Computed values

ScVH4 (space group I41/amd)
functional: r2SCAN meta-GGA
calculated band gap: 0.00 eV